DFT results

Calculations on the reaction Ru(tmm)(CO)3 → RuC7H6O3* (in which its C bonds to the surface's O; Ru(tmm)(CO)3 = tricarbonyl(trimethylenemethane)ruthenium) on bare amorphous HfO$_{2}$ substrate (1.19 nm² supercell) with optB88-vdW//r2SCAN+rVV10 (remark: not checked against measurements; one patch of a glass that a learned potential made) yield a final-state energy with products adsorbed, relative to reactants at infinite separation of -1.23 eV.
Calculations on the reaction [C3H7O]* + MoO2Cl2 → Cl* + [C3H7O]MoO2Cl at a full inhibitor layer of isopropanol (bound by iPrOH → C3H7O* + ½ H2; 5.0 per nm²), less one molecule per cell, on bare TiN(100) (1.78 nm² cell) with r2SCAN+rVV10 yield a TS bond length of the reacting Mo–O pair of 2.49 Å, a TS bond length of the reacting Cl–Ti pair of 2.56 Å and a TS bond length of the reacting Mo–Cl pair of 2.42 Å.